Computed values

formula, symmetry, method, result, experiment
P2O5, "P321, No. 150", r2SCAN+rVV10, heat of formation -2.09 eV/atom, "P4O10 (phase not stated): formation enthalpy = -2984 kJ/mol (298 K, relative to white P)"
ReNBr3, P-1, r2SCAN+rVV10, highest magnetic moment on any atom 0.29 Bohr magnetons; saturation magnetisation μ_0M_s 0.00 T; energy advantage of parallel spin alignment over the best alternative arrangement -7 meV per magnetic atom, -